Relaxed structures from a DFT study of Zn on Hf's site near the interface of amorphous HfO2 on amorphous In3GaZn2O8

They can include metastable forms and reference structures, such as a clean host or a free molecule. Learned potentials proposed many of the starting structures, and made any amorphous part.

A periodic cell (Ga10Hf39In30O160Zn21, charge +1, net moment 1 μB), relaxed in HSE06:
260
Lattice="11 0 0 0 11 0 0 0 26.6804" pbc="T T T"
O 5.201 3.458 0.083
In 1.608 9.38 0.212
O 4.331 5.967 0.332
O 2.778 0.323 0.452
O 4.222 0.2 0.595
Ga 0.864 4.029 0.683
O 3.393 8.413 0.669
O 10.487 5.339 0.864
O 0.436 7.774 1.049
In 9.541 2.024 1.102
Zn 4.805 1.962 1.195
O 7.035 5.452 1.407
O 7.413 9.805 1.384
Zn 6.879 7.527 1.468
O 8.861 7.445 1.561
In 9.579 9.469 1.776
O 1.954 5.058 1.89
O 0.514 2.678 1.972
Zn 5.788 4.162 2.048
In 4.625 9.553 2.043
O 0.631 10.219 1.967
In 3.623 6.584 2.11
In 8.859 5.359 2.342
Ga 0.718 6.427 2.314
Zn 7.188 0.419 2.397
In 1.719 0.992 2.372
O 6.417 2.265 2.389
O 9.213 0.473 2.522
O 3.46 2.178 2.637
O 9.061 3.293 2.801
O 5.318 7.705 2.767
O 3.005 10.396 3.176
Zn 3.03 3.919 3.339
O 4.644 5.066 3.343
O 2.06 7.323 3.259
O 5.684 10.712 3.521
O 10.501 5.947 3.612
In 1.408 9.168 3.756
Zn 7.586 2.527 3.946
O 10.174 9.129 3.914
Zn 4.174 0.857 3.974
In 10.951 3.532 4.024
O 0.612 1.347 4.319
O 7.918 5.679 4.278
In 9.861 0.172 4.551
In 5.74 6.566 4.636
In 9.184 7.413 4.682
O 1.817 4.08 4.785
O 7.214 8.129 4.823
O 7.896 0.703 4.917
In 6.562 9.943 5.34
O 3.419 1.373 5.605
O 7.028 3.126 5.699
O 9.773 3.712 5.675
O 3.803 6.922 5.666
O 1.77 9.241 5.791
Ga 8.063 4.681 5.886
In 1.477 1.128 6.292
In 2.577 5.301 6.275
O 4.678 9.742 6.332
O 6.293 5.542 6.354
O 10.604 0.039 6.526
Ga 3.312 8.472 6.534
O 9.847 7.904 6.564
Zn 5.476 3.609 6.907
Ga 4.209 0.418 6.992
In 7.583 1.439 6.955
Zn 0.251 9.157 7.007
O 7.407 10.37 7.204
O 5.537 1.585 7.425
O 3.815 4.291 7.531
O 8.774 5.294 7.503
O 0.986 5.521 7.521
In 10.553 3.973 7.694
O 2.674 0.269 7.955
O 0.816 2.247 7.95
Ga 9.123 7.027 7.968
O 9.052 2.306 8.067
Zn 6.337 6.059 8.182
O 2.818 8.097 8.274
In 10.262 0.576 8.583
O 6.316 4.087 8.822
O 7.514 7.556 8.752
O 0.436 9.762 8.875
Zn 1.461 6.724 9.012
In 7.008 9.655 9.091
O 10.39 7.018 9.308
Zn 5.419 1.331 9.448
Zn 2.111 1.916 9.386
In 4.295 4.462 9.579
In 2.575 9.765 9.555
O 4.999 10.397 9.576
O 7.283 1.273 9.734
O 9.009 10.042 9.746
In 8.01 3.369 9.757
O 10.03 4.228 9.809
O 3.968 2.449 9.902
O 5.266 6.41 9.855
O 2.653 5.664 10.277
Ga 10.475 8.799 10.278
O 10.413 1.19 10.533
O 1.306 8.049 10.722
O 2.31 0.433 10.772
Ga 9.798 5.9 10.797
In 7.004 7.052 10.999
O 1.649 2.956 11.21
O 8.008 5.265 11.173
In 3.79 7.179 11.153
O 6.618 9.06 11.153
In 8.501 0.585 11.252
O 9.155 7.66 11.346
Ga 5.148 10.121 11.542
In 10.609 3.023 11.584
O 3.556 9.139 11.564
O 8.517 2.702 11.778
Zn 0.742 0.376 11.852
In 3.563 1.906 11.939
O 4.052 4.064 12.111
In 2.038 4.78 12.12
O 10.793 9.685 12.11
O 5.426 0.868 12.229
O 10.882 5.231 12.181
O 5.417 6.75 12.57
In 1.333 8.333 12.8
Zn 8.065 4.212 12.908
O 8.04 10.681 13.008
In 9.122 8.794 13.102
O 10.86 1.523 13.171
O 2.613 6.604 13.188
Ga 4.997 5.086 13.268
O 2.662 1.012 13.608
O 5.212 9.844 13.686
O 6.41 4.084 13.798
O 10.713 7.497 13.874
O 1.266 3.952 13.976
Zn 5.884 8.043 14.023
O 7.742 7.739 14.12
Hf 6.386 0.386 14.207
O 9.213 4.609 14.417
Hf 10.993 5.59 14.381
Zn 3.402 10.364 14.374
Zn 9.834 0.745 14.7
Hf 1.23 2.049 14.69
O 2.245 8.771 14.691
O 4.351 5.291 15.011
O 5.24 1.913 15.093
Hf 3.181 6.983 15.333
O 8.13 0.387 15.371
O 0.557 10.988 15.405
Zn 8.304 6.703 15.577
O 10.47 2.444 15.665
O 4.912 7.989 15.719
Hf 5.859 3.878 15.764
O 1.513 5.943 15.828
O 5.901 10.749 16.203
O 2.505 2.361 16.253
O 7.524 2.77 16.345
O 10.027 5.934 16.267
Hf 9.269 3.856 16.421
O 7.004 5.407 16.396
O 3.194 10.672 16.361
Hf 1.386 9.736 16.66
Hf 4.389 1.212 16.833
O 7.663 7.906 17.086
Hf 7.857 0.881 17.285
O 2.561 7.807 17.304
O 10.856 8.258 17.331
Hf 5.869 8.938 17.277
O 4.714 3.393 17.363
O 0.181 4.102 17.595
Hf 0.649 6.371 17.65
O 9.572 10.651 17.642
Hf 2.041 3.274 17.939
O 8.665 4.612 18.219
O 6.004 1.279 18.299
O 9.272 2.032 18.25
Hf 9.108 8.781 18.315
Hf 7.108 5.986 18.365
O 5.33 7.292 18.404
O 7.307 10.043 18.491
O 1.398 10.607 18.493
O 3.415 1.85 18.695
O 2.235 5.168 18.715
O 4.661 9.767 18.766
O 0.916 2.078 19.097
Hf 3.54 8.034 19.192
Hf 10.536 0.498 19.256
Hf 5.252 2.961 19.432
Hf 10.083 3.635 19.413
O 6.094 4.727 19.417
O 10.699 5.84 19.506
O 8.384 7.154 19.486
O 1.493 7.667 19.727
O 10.168 9.387 19.914
Hf 2.635 0.544 20.085
Hf 6.252 10.961 20.13
O 6.817 2.227 20.528
Hf 1.556 5.743 20.631
O 4.588 1.04 20.749
O 9.905 1.913 20.69
O 8.749 4.43 20.749
O 3.714 6.644 20.664
O 2.969 9.561 20.735
O 0.769 0.089 20.986
O 0.55 3.976 20.977
O 8 10.811 21.013
O 4.32 3.682 21.147
Hf 9.328 6.293 21.14
Hf 0.757 9.004 21.192
O 2.366 1.867 21.671
O 5.846 9.579 21.661
O 0.148 6.912 21.885
Hf 0.395 2.123 22.006
Hf 7.498 3.401 21.974
O 8.029 7.555 22.056
Hf 4.412 5.463 22.215
O 6.433 5.102 22.423
O 2.32 5.584 22.508
Hf 7.998 9.522 22.479
Hf 4.046 9.047 22.612
Hf 4.173 2.187 22.665
O 10.146 9.309 22.698
O 2.017 8.513 22.805
O 4.293 0.094 22.969
O 8.906 5.35 23.088
O 4.901 7.297 23.188
O 6.223 2.266 23.263
O 8.878 2.628 23.286
O 0.328 0.756 23.604
O 0.473 3.258 23.747
O 4.083 4.014 23.708
Hf 7.262 6.566 23.756
Hf 1.358 6.833 23.8
O 8.502 10.82 24.111
O 7.202 8.597 24.242
O 3.163 1.581 24.463
Hf 9.765 4.167 24.523
Hf 10.459 10.148 24.514
Hf 7.609 1.685 24.718
O 3.864 9.246 24.676
O 10.984 5.815 24.918
O 5.752 5.849 25.025
O 2.873 6.346 25.001
Zn 4.29 0.098 25.13
Hf 1.244 1.851 25.11
O 0.525 8.371 25.118
O 6.178 0.342 25.371
O 8.419 6.277 25.464
O 8.083 3.497 25.555
Hf 4.518 7.523 25.585
Hf 3.873 4.503 25.653
O 0.616 0.085 25.976
Hf 7.387 9.838 25.971
O 10.668 2.917 26.171
O 2.206 3.501 26.185
O 9.373 9.16 26.16
Zn 6.936 4.88 26.257
Hf 10.082 7.108 26.303
O 8.445 0.89 26.45
O 6.02 8.41 26.596

A periodic cell (Ga10Hf39In30O160Zn21, charge +1, net moment 1 μB), relaxed in HSE06:
260
Lattice="11 0 0 0 11 0 0 0 26.6804" pbc="T T T"
O 7.887 0.98 0.03
O 5.947 8.374 0.08
In 1.674 9.288 0.171
O 4.401 5.716 0.36
O 5.326 0.237 0.518
Ga 0.917 4.078 0.708
O 3.434 8.302 0.655
O 10.569 5.397 0.906
In 9.65 1.864 0.963
Zn 5.07 2.152 1.068
O 0.428 7.812 1.066
O 7.545 9.632 1.468
O 7.043 5.411 1.554
O 8.925 7.36 1.572
Zn 6.976 7.507 1.616
In 9.669 9.419 1.802
In 1.921 0.968 1.882
O 0.642 2.615 1.893
O 1.99 5.077 1.933
In 4.84 9.485 1.87
O 0.712 10.233 1.878
In 3.691 6.521 2.104
Zn 7.237 0.46 2.16
O 3.595 2.197 2.363
In 8.961 5.286 2.362
Ga 0.76 6.474 2.353
O 9.249 0.449 2.478
O 6.453 2.371 2.498
Zn 6.038 4.224 2.638
O 9.203 3.223 2.765
O 5.348 7.66 2.812
O 3.152 10.438 2.816
O 2.138 7.388 3.216
Zn 3.049 3.833 3.275
O 5.791 10.723 3.397
O 4.604 5.072 3.51
O 10.546 5.999 3.644
In 1.56 9.281 3.655
Zn 4.246 0.858 3.781
O 10.28 9.12 3.882
Zn 7.796 2.428 3.96
In 0.032 3.359 4.001
O 0.671 1.29 4.297
O 7.937 5.641 4.251
In 9.943 0.135 4.52
In 5.747 6.636 4.714
In 9.261 7.402 4.667
O 1.873 4.001 4.752
O 7.295 8.13 4.801
O 7.997 0.685 4.931
In 6.63 9.97 5.241
O 3.477 1.312 5.436
O 9.83 3.683 5.636
O 7.086 3.11 5.67
O 3.813 6.93 5.683
O 1.841 9.333 5.705
Ga 8.119 4.662 5.853
In 1.537 1.113 6.239
In 2.607 5.271 6.223
O 4.734 9.73 6.233
O 6.338 5.539 6.356
O 10.644 0.031 6.521
Ga 3.337 8.504 6.497
O 9.908 7.919 6.55
Ga 4.266 0.42 6.858
Zn 5.526 3.617 6.869
In 7.618 1.425 6.956
Zn 0.319 9.175 6.966
O 7.391 10.362 7.167
O 5.556 1.593 7.377
O 3.849 4.274 7.491
O 8.832 5.302 7.455
O 1.031 5.508 7.491
In 10.589 3.965 7.665
O 2.754 0.285 7.871
O 0.862 2.239 7.914
Ga 9.162 7.037 7.941
O 9.084 2.308 8.06
Zn 6.381 6.056 8.183
O 2.811 8.132 8.227
In 10.315 0.579 8.562
O 7.55 7.555 8.734
O 6.341 4.089 8.804
O 0.49 9.768 8.86
Zn 1.482 6.728 8.981
In 7.033 9.659 9.062
O 10.418 7.021 9.291
Zn 5.409 1.323 9.39
Zn 2.137 1.944 9.361
In 4.311 4.472 9.539
In 2.632 9.8 9.512
O 5.005 10.39 9.56
O 7.282 1.252 9.694
In 8.028 3.361 9.733
O 9.04 10.04 9.714
O 10.043 4.235 9.789
O 5.276 6.421 9.838
O 3.989 2.464 9.895
O 2.669 5.66 10.258
Ga 10.511 8.803 10.256
O 10.422 1.193 10.518
O 2.319 0.453 10.737
O 1.325 8.031 10.721
Ga 9.806 5.907 10.777
In 7.01 7.061 10.991
In 3.784 7.187 11.134
O 6.643 9.077 11.136
In 8.507 0.578 11.223
O 1.65 2.961 11.198
O 8.015 5.273 11.159
O 9.166 7.666 11.327
O 3.571 9.149 11.54
Ga 5.161 10.128 11.521
In 10.608 3.027 11.568
O 8.512 2.702 11.749
Zn 0.753 0.385 11.838
In 3.565 1.913 11.934
O 4.038 4.063 12.127
In 2.034 4.785 12.112
O 10.803 9.69 12.092
O 5.424 0.868 12.225
O 10.879 5.235 12.172
O 5.408 6.759 12.56
In 1.319 8.325 12.795
Zn 8.054 4.21 12.887
O 8.05 10.704 13.003
In 9.114 8.804 13.08
O 10.839 1.529 13.161
O 2.6 6.601 13.197
Ga 4.986 5.098 13.266
O 2.634 1.018 13.599
O 5.195 9.85 13.693
O 6.402 4.092 13.789
O 10.691 7.497 13.867
O 1.238 3.953 13.971
Zn 5.858 8.047 14.028
O 7.724 7.767 14.115
Hf 6.368 0.388 14.206
O 9.193 4.609 14.409
Hf 10.965 5.587 14.371
Zn 3.376 10.368 14.374
Zn 9.789 0.761 14.683
Hf 1.193 2.051 14.69
O 2.219 8.774 14.691
O 4.341 5.302 15.013
O 5.215 1.916 15.082
Hf 3.146 6.98 15.336
O 8.098 0.382 15.382
O 0.51 10.996 15.407
Zn 8.273 6.735 15.577
O 10.427 2.457 15.679
O 4.874 7.995 15.723
Hf 5.846 3.877 15.751
O 1.471 5.942 15.841
O 5.866 10.759 16.217
O 2.455 2.39 16.26
O 9.982 5.944 16.268
O 7.502 2.764 16.359
Hf 9.225 3.883 16.43
O 7.005 5.399 16.39
O 3.142 10.692 16.363
Hf 1.337 9.744 16.664
Hf 4.35 1.23 16.828
O 7.614 7.91 17.101
Hf 7.81 0.875 17.3
O 2.507 7.816 17.31
Hf 5.816 8.948 17.292
O 4.716 3.384 17.352
O 10.798 8.259 17.351
O 0.089 4.104 17.625
Hf 0.583 6.366 17.655
O 9.522 10.653 17.673
Hf 1.942 3.263 17.956
O 5.958 1.275 18.313
O 8.61 4.609 18.252
Hf 9.054 8.784 18.341
O 9.175 2.005 18.362
Hf 7.06 5.991 18.366
O 5.276 7.299 18.409
O 7.253 10.04 18.521
O 1.337 10.597 18.503
O 3.354 1.864 18.682
O 2.144 5.163 18.714
O 4.593 9.772 18.772
O 0.815 2.061 19.098
Hf 3.472 8.039 19.188
Hf 10.45 0.496 19.316
Hf 5.207 2.968 19.416
O 6.047 4.738 19.422
Hf 10.009 3.635 19.472
O 10.626 5.843 19.548
O 8.308 7.159 19.516
O 1.421 7.685 19.744
O 10.102 9.389 19.948
Hf 2.585 0.517 20.051
Hf 6.203 10.977 20.155
O 6.742 2.212 20.567
Hf 1.482 5.752 20.64
O 3.625 6.602 20.607
O 4.523 1.019 20.738
O 9.856 1.923 20.812
O 8.692 4.425 20.825
O 2.918 9.545 20.753
O 0.722 0.079 21.008
O 0.525 3.962 20.998
O 4.25 3.69 21.092
O 7.934 10.822 21.073
Hf 9.246 6.326 21.181
Hf 0.693 9.002 21.216
O 2.318 1.886 21.57
O 5.769 9.631 21.727
O 0.067 6.969 21.914
Hf 0.408 2.102 22.049
Hf 7.431 3.36 22.03
O 7.945 7.616 22.11
Hf 4.373 5.478 22.151
O 6.39 5.081 22.436
O 2.263 5.645 22.52
Hf 4.101 2.178 22.598
Hf 3.98 9.096 22.647
Hf 7.842 9.594 22.591
O 1.949 8.545 22.826
O 9.94 9.418 22.786
O 4.081 0.134 23.108
O 8.865 5.413 23.119
O 4.823 7.29 23.151
O 6.073 2.226 23.304
O 8.584 2.702 23.567
O 4.009 4.059 23.613
O 0.451 0.649 23.689
O 0.283 3.207 23.771
Hf 7.219 6.572 23.758
Hf 1.365 6.87 23.835
O 2.999 1.774 24.325
O 8.199 10.872 24.324
O 7.015 8.574 24.36
Hf 9.663 4.229 24.606
Hf 10.27 10.241 24.595
O 3.78 9.136 24.724
O 10.945 5.904 24.916
Hf 7.179 1.998 25.042
O 5.735 5.827 25.017
Zn 3.699 0.07 25.098
O 2.855 6.315 25.061
Hf 1.052 1.85 25.238
O 0.508 8.547 25.174
O 8.387 6.273 25.498
Hf 3.924 4.379 25.572
Hf 4.509 7.457 25.588
O 5.616 0.193 25.769
O 8.081 3.612 25.812
O 10.712 0.559 26.149
O 5.434 3.045 26.079
Hf 7.305 9.81 26.082
O 10.64 3.138 26.21
O 2.24 3.464 26.204
O 9.249 9.109 26.159
Hf 10.049 7.123 26.346
Zn 6.886 5.034 26.39
O 2.303 0.329 26.482

A periodic cell (Ga10Hf39In30O160Zn21), relaxed in HSE06:
260
Lattice="11 0 0 0 11 0 0 0 26.6804" pbc="T T T"
O 5.223 3.46 0.072
In 1.648 9.423 0.214
O 4.319 5.93 0.337
O 2.694 0.423 0.408
O 4.131 0.288 0.499
Ga 0.806 4.064 0.693
O 3.428 8.445 0.681
O 10.411 5.415 0.826
In 9.528 1.968 1.092
O 0.284 7.833 1.099
Zn 4.824 1.962 1.18
O 6.659 10.104 1.218
O 7.071 5.456 1.373
Zn 6.811 7.476 1.559
In 9.772 9.382 1.804
O 1.893 5.111 1.88
O 0.487 2.695 1.978
Zn 5.747 4.21 2.007
In 4.725 9.664 2.012
O 0.724 10.246 1.995
In 3.608 6.654 2.079
Ga 0.684 6.468 2.347
O 8.645 7.645 2.252
O 9.139 0.313 2.446
In 1.754 1.046 2.372
O 6.382 2.325 2.418
In 8.836 5.327 2.378
Zn 7.146 0.461 2.452
O 3.474 2.238 2.641
O 9.05 3.241 2.794
O 5.271 7.753 2.812
O 2.037 7.371 3.239
O 3.078 10.461 3.16
Zn 3.008 3.986 3.309
O 4.62 5.117 3.317
O 10.497 5.862 3.606
O 5.701 10.793 3.681
In 1.514 9.234 3.81
Zn 4.193 0.946 4.002
Zn 7.558 2.558 3.962
In 10.942 3.561 4.035
O 10.311 9.177 3.99
O 0.607 1.362 4.313
O 7.869 5.659 4.284
In 9.873 0.185 4.527
In 9.076 7.496 4.526
In 5.683 6.576 4.66
O 1.82 4.088 4.783
O 7.947 0.749 4.92
O 7.127 8.112 4.975
In 6.538 9.963 5.409
O 3.394 1.374 5.642
O 7.008 3.137 5.717
O 9.752 3.717 5.683
O 3.756 6.925 5.694
Ga 8.038 4.702 5.893
O 1.8 9.283 5.851
In 1.458 1.123 6.308
In 2.557 5.289 6.295
O 6.243 5.527 6.368
O 4.677 9.732 6.437
O 10.593 0.051 6.528
O 9.804 7.875 6.473
Ga 3.312 8.468 6.599
In 7.593 1.465 6.946
Zn 5.455 3.607 6.92
Zn 0.181 9.144 6.949
Ga 4.189 0.423 7.026
O 7.445 10.402 7.228
O 5.537 1.579 7.431
O 3.785 4.268 7.55
O 8.731 5.286 7.525
O 0.964 5.519 7.534
In 10.53 3.973 7.697
Ga 9.104 7.038 7.911
O 2.655 0.283 7.993
O 0.802 2.254 7.956
O 9.047 2.312 8.085
Zn 6.338 6.057 8.185
O 2.829 8.074 8.332
In 10.248 0.568 8.584
O 7.506 7.567 8.739
O 6.302 4.079 8.835
O 0.408 9.737 8.845
Zn 1.437 6.721 9.024
In 6.998 9.66 9.096
O 10.356 7.022 9.277
Zn 2.102 1.912 9.388
Zn 5.423 1.335 9.457
In 4.288 4.455 9.589
In 2.534 9.76 9.564
O 5.003 10.404 9.588
O 7.282 1.283 9.755
In 8.002 3.371 9.765
O 10.027 4.227 9.813
O 8.996 10.044 9.761
O 3.962 2.441 9.909
O 5.264 6.402 9.854
O 2.647 5.661 10.28
Ga 10.453 8.79 10.265
O 10.412 1.188 10.532
O 1.269 8.039 10.719
O 2.295 0.426 10.781
Ga 9.793 5.9 10.78
In 7.001 7.047 10.992
In 3.79 7.176 11.142
O 1.646 2.953 11.211
O 8.004 5.262 11.171
O 6.604 9.049 11.157
In 8.503 0.589 11.264
O 9.149 7.655 11.341
Ga 5.135 10.115 11.546
In 10.608 3.024 11.587
O 3.535 9.131 11.557
O 8.52 2.704 11.787
Zn 0.731 0.37 11.861
In 3.558 1.899 11.942
O 4.05 4.058 12.112
In 2.035 4.777 12.121
O 10.786 9.682 12.112
O 5.418 0.863 12.233
O 10.879 5.237 12.172
O 5.412 6.74 12.564
In 1.329 8.327 12.796
Zn 8.065 4.215 12.912
O 8.035 10.67 13.01
In 9.121 8.787 13.101
O 10.846 1.516 13.171
O 2.61 6.597 13.181
Ga 4.994 5.079 13.271
O 2.653 1 13.602
O 5.203 9.829 13.666
O 6.411 4.083 13.8
O 10.709 7.496 13.873
O 1.254 3.941 13.967
Zn 5.883 8.034 14.013
O 7.742 7.724 14.112
Hf 6.385 0.367 14.212
O 9.221 4.601 14.412
Hf 10.995 5.589 14.375
Zn 3.399 10.354 14.37
Zn 9.833 0.728 14.706
Hf 1.223 2.037 14.69
O 2.248 8.759 14.684
O 4.353 5.281 15.013
O 5.256 1.903 15.088
Hf 3.186 6.979 15.334
O 8.132 0.367 15.378
O 0.559 10.974 15.401
Zn 8.31 6.699 15.577
O 10.466 2.426 15.667
O 4.924 7.971 15.712
Hf 5.869 3.866 15.77
O 1.518 5.934 15.814
O 2.514 2.353 16.227
O 5.887 10.713 16.173
O 7.539 2.76 16.342
O 10.035 5.929 16.26
O 3.189 10.664 16.348
Hf 9.279 3.855 16.422
O 7.025 5.389 16.397
Hf 1.389 9.727 16.668
Hf 4.4 1.191 16.824
O 7.691 7.891 17.084
Hf 7.883 0.878 17.293
O 2.577 7.791 17.297
O 10.872 8.244 17.33
Hf 5.887 8.919 17.271
O 4.71 3.379 17.355
O 0.197 4.095 17.573
Hf 0.664 6.352 17.645
O 9.601 10.64 17.651
Hf 2.059 3.258 17.92
O 8.695 4.601 18.221
O 6.021 1.26 18.264
O 9.282 2.019 18.266
Hf 9.13 8.769 18.322
Hf 7.131 5.968 18.371
O 5.36 7.269 18.398
O 7.327 10.03 18.47
O 1.417 10.594 18.495
O 3.417 1.82 18.663
O 2.248 5.152 18.685
O 4.673 9.744 18.733
O 0.916 2.075 19.067
Hf 3.565 8.007 19.195
Hf 10.557 0.484 19.274
Hf 5.261 2.926 19.432
Hf 10.123 3.62 19.414
O 6.128 4.691 19.4
O 10.732 5.824 19.502
O 8.414 7.136 19.487
O 1.523 7.656 19.721
O 10.202 9.363 19.918
Hf 2.683 0.518 20.082
Hf 6.295 10.947 20.123
O 6.861 2.208 20.488
Hf 1.599 5.729 20.615
O 3.722 6.563 20.616
O 4.63 1.037 20.683
O 9.955 1.906 20.702
O 3.017 9.535 20.722
O 8.795 4.415 20.754
O 0.808 0.074 20.989
O 0.591 3.962 20.978
O 8.069 10.83 20.974
O 4.375 3.647 21.148
Hf 9.365 6.28 21.147
Hf 0.797 8.993 21.202
O 2.398 1.868 21.634
O 5.95 9.533 21.594
Hf 7.501 3.39 21.942
O 0.192 6.909 21.877
Hf 0.444 2.109 22.016
O 8.084 7.554 22.048
Hf 4.453 5.443 22.211
O 6.475 5.115 22.372
Hf 8.019 9.523 22.436
O 2.348 5.576 22.497
Hf 4.121 9.161 22.629
Hf 4.186 2.102 22.683
O 10.196 9.307 22.703
O 2.071 8.528 22.81
O 4.214 0.078 22.992
O 8.918 5.36 23.094
O 6.249 2.266 23.228
O 4.966 7.293 23.171
O 8.897 2.622 23.257
O 0.383 0.733 23.627
O 4.112 4.007 23.68
Hf 7.239 6.591 23.73
O 0.487 3.232 23.764
Hf 1.435 6.847 23.76
O 8.536 10.822 24.087
O 7.198 8.634 24.182
O 3.147 1.741 24.544
Hf 9.768 4.136 24.483
Hf 10.451 10.178 24.51
Hf 7.611 1.664 24.687
O 3.913 9.186 24.738
O 0.025 5.811 24.849
Zn 4.259 0.119 25.02
O 5.764 5.774 24.984
O 2.905 6.314 24.987
O 0.52 8.379 25.134
O 6.178 0.323 25.244
Hf 1.269 1.858 25.166
O 8.086 3.493 25.513
O 8.441 6.332 25.453
Hf 3.865 4.454 25.62
Hf 4.565 7.475 25.579
O 0.539 0.083 26.021
Hf 7.311 9.82 25.961
O 10.641 2.945 26.192
O 2.161 3.558 26.223
Zn 6.941 4.859 26.229
Hf 10.146 7.071 26.17
O 9.283 9.109 26.299
O 8.419 0.87 26.435
O 6.213 8.141 26.512
